{"compound": "ZrTaO4", "space_group": "I4_1md", "method": "r²SCAN", "Zr 4d PDOS per atom integrated over occupied states": 1.8, "band center ε_4d − E_VBM of occupied Zr states [eV]": -6.35, "Ta 5d PDOS per atom integrated over occupied states": 2.5, "band center ε_5d − E_VBM of occupied Ta states [eV]": -6.20, "O 2p PDOS per atom integrated over occupied states": 4.9, "band center ε_2p − E_VBM of occupied O states [eV]": -6.24}
{"compound": "Nd2Ni2In", "space_group": "P4/mbm", "method": "r²SCAN", "Nd 5d PDOS per atom integrated over occupied states": 2.3, "centroid of the occupied Nd 5d PDOS (EF = 0) [eV]": -2.13, "Ni 3d PDOS per atom integrated over occupied states": 8.9, "centroid of the occupied Ni 3d PDOS (EF = 0) [eV]": -1.68, "In 5s PDOS per atom integrated over occupied states": 1.2, "centroid of the occupied In 5s PDOS (EF = 0) [eV]": -5.76}